DFT-PBEsol run on AlGa3Se2S2Te2 in P1 finished: hole effective mass (harmonic mean over directions) = 0.460 mₑ, median of the energy distribution of optical transitions = 4.805 eV, enthalpy of mixing ΔH_mix from the Cc end members Ga2SeSTe and Al2SeSTe = -3.041 meV per atom
DFT-PBEsol run on BeZnTe2 in P3m1 finished: hole effective mass (harmonic mean over directions) = 0.301 mₑ, isotropic shear modulus μ (Hill approximation) = 30.12 GPa, polycrystalline Young's modulus (Hill) = 76.29 GPa, elastic stiffness c11 = 95.41 GPa, elastic stiffness c12 = 35.86 GPa
DFT (r2SCAN) run on Bi4Al3GaO12 in P2 finished: hole effective mass (harmonic mean over directions) = 1.228 mₑ, enthalpy of mixing ΔH_mix from the Pcca end members BiGaO3 and BiAlO3 = 1.888 meV per atom
hybrid DFT (HSE06) run on Mg4Zr3TiO12 in P-1 finished: hole effective mass (harmonic mean over directions) = 0.886 mₑ
MS0 run on YScCu2O2TeSe in Imm2 (remark: doubtful) finished: hole effective mass (harmonic mean over directions) = 0.550 mₑ
hybrid DFT (HSE06) run on MgCdHgZnS4 in I-4 finished: hole effective mass (harmonic mean over directions) = 0.426 mₑ, enthalpy of mixing ΔH_mix from the I-42m end members Mg2HgZnS4 and Cd2HgZnS4 = 0.031 meV per atom
r²SCAN-L run on Y4HfZr2O12 in P-1 (remark: doubtful) finished: hole effective mass (harmonic mean over directions) = 2.129 mₑ
DFT (r2SCAN) run on CsRbNa2SeS in Imm2 finished: hole effective mass (harmonic mean over directions) = 1.276 mₑ, enthalpy of mixing ΔH_mix from the P4mm end members CsRbNa2S2 and CsRbNa2Se2 = 3.903 meV per atom
HLE16 run on AlPS4 in C2/m, sheet, 3 layers finished: hole effective mass (harmonic mean over directions) = 1.433 mₑ
DFT-PBEsol run on SrZrSbAsO8 in Cm (remark: doubtful) finished: hole effective mass (harmonic mean over directions) = 3.900 mₑ
BEEF-vdW run on Bi3Sb3S4Te5 in P1 finished: hole effective mass (harmonic mean over directions) = 0.315 mₑ
rVV10 run on AgGaP2S6 in C2, two-dimensional structure, 1L finished: hole effective mass (harmonic mean over directions) = 1.011 mₑ
DFT-PBEsol run on Rb2AgBiCl6 (rubidium silver bismuth chloride) in I4/m finished: hole effective mass (harmonic mean over directions) = 0.489 mₑ
rVV10 run on Re2SSeTe2 in P-1 finished: hole effective mass (harmonic mean over directions) = 0.577 mₑ, isotropic shear modulus μ (Hill approximation) = 29.07 GPa, polycrystalline Young's modulus (Hill) = 73.02 GPa, ν_VRH = 0.256
DFT (LDA) run on ZnGePAs in Cc finished: hole effective mass (harmonic mean over directions) = 0.103 mₑ
DFT-PBEsol run on Lu2Cu2SrPbSe6 in Amm2 (remark: doubtful) finished: hole effective mass (harmonic mean over directions) = 1.294 mₑ
r²SCAN+D3(BJ) run on GdSI in Pmmn, two-dimensional structure, 1L finished: hole effective mass (harmonic mean over directions) = 0.459 mₑ, largest atomic spin magnetic moment = 6.768 μB
SOGGA run on Ra2MgF6 in I4/mmm (remark: doubtful) finished: hole effective mass (harmonic mean over directions) = 3.158 mₑ
rVV10 run on Si3GeS8 in P1 finished: hole effective mass (harmonic mean over directions) = 1.433 mₑ, isotropic shear modulus μ (Hill approximation) = 10.03 GPa, polycrystalline Young's modulus (Hill) = 25.75 GPa, max. Γ phonon freq. (computed cell) = 558.5 1/cm, enthalpy of mixing ΔH_mix from the P21/c end members SiS2 and GeS2 = 0.867 meV per atom, ν_VRH = 0.284
DFT-PBEsol run on wurtz-stannite AgCd2GaSe4 finished: hole effective mass (harmonic mean over directions) = 0.149 mₑ
DFT (r2SCAN) run on Pb4SeTe3 in P-1 (remark: doubtful) finished: hole effective mass (harmonic mean over directions) = 0.131 mₑ
MS1 run on BaPb4Te2S3 in Imm2 finished: hole effective mass (harmonic mean over directions) = 0.160 mₑ
r²SCAN+rVV10 run on NiCO5 in P1 (remark: doubtful: the run may have ended in a false, metastable or unconverged electronic or spin state) finished: hole effective mass (harmonic mean over directions) = 2.758 mₑ, largest atomic spin magnetic moment = 1.512 μB
HSEsol run on Al2PAs in P21/m finished: hole effective mass (harmonic mean over directions) = 0.214 mₑ